First-principles data

Calculations on C2HfNbTa (space group Imm2) with r²SCAN+SOC yield an electronic density of states near the Fermi level (within about 0.2 eV) of 0.282 states/eV per atom.
With PET-OMAD-S (machine-learned potential), we obtain for HfMgO3 (space group R32) a compression modulus of 161 GPa.